Simulation summary

At the PET-OMat-S (machine-learned potential) level, BaCa3Zn4Sn4 intermetallic [C2/m] (remark: doubtful: the cell and its end members may not have kept one structure) shows an enthalpy of mixing ΔH_mix from the P63/mmc end members BaZnSn and CaZnSn of 11.46 meV atom⁻¹.